Simulation summary

NbS$_2$H [No. 160] by r²SCAN+rVV10 => directionally averaged hole effective mass (harmonic mean) 0.919 m_e
Li$_5$HBr$_3$F [No. 8] by DFT-HSE06 (remark: doubtful) => directionally averaged hole effective mass (harmonic mean) 0.840 m_e
Mg$_4$InGaAs$_2$N$_8$ [No. 6] by DFT-PBEsol (remark: doubtful) => directionally averaged hole effective mass (harmonic mean) 1.532 m_e
GaAlBP$_3$ [No. 156] by DFT (LDA) => directionally averaged hole effective mass (harmonic mean) 0.268 m_e
Ca3GeS4 [Pmm2] by TASK => directionally averaged hole effective mass (harmonic mean) 0.474 m_e
Li$_2$In$_2$SeS$_3$ [No. 5] by optB88-vdW => directionally averaged hole effective mass (harmonic mean) 0.573 m_e
InGa$_6$P$_7$ [No. 44] by DFT (LDA) => directionally averaged hole effective mass (harmonic mean) 0.218 m_e
In$_2$AlSbAs$_2$ [No. 8] by M06-SX (remark: doubtful) => directionally averaged hole effective mass (harmonic mean) 0.139 m_e
AuPS2 [Cm] by rVV10 => directionally averaged hole effective mass (harmonic mean) 0.846 m_e, polycrystalline shear modulus in the Voigt-Reuss-Hill approximation 18.48 GPa, Young's modulus (Voigt–Reuss–Hill average) 47.03 GPa, ν$_H$ 0.272
MgAl$_2$SeS$_3$ [No. 8] by DFT (LDA) (remark: doubtful) => directionally averaged hole effective mass (harmonic mean) 0.873 m_e
Na$_4$TlI$_5$ [No. 71] by DFT (LDA) => directionally averaged hole effective mass (harmonic mean) 0.673 m_e
Bi$_2$S$_2$Se [No. 71] by DFT (LDA) (remark: doubtful) => directionally averaged hole effective mass (harmonic mean) 0.189 m_e
AlIn$_2$B$_2$As$_5$ [No. 8] by PBEsol+D3(BJ) (remark: doubtful: the gap is so narrow that the bands may be inverted) => directionally averaged hole effective mass (harmonic mean) 0.068 m_e
Zn$_2$CdHgS$_3$Se [No. 6] by r²SCAN+D4 => directionally averaged hole effective mass (harmonic mean) 0.322 m_e, mixing energy relative to Cd$_3$HgS$_3$Se and Zn$_3$HgS$_3$Se in the Pm structure -6.000 meV atom⁻¹
SrZrF6 [Fm-3m] by optB88-vdW (remark: doubtful) => directionally averaged hole effective mass (harmonic mean) 6.060 m_e
Ba$_2$Zn$_2$Sb$_2$O [No. 194] by DFT-r2SCAN => directionally averaged hole effective mass (harmonic mean) 0.139 m_e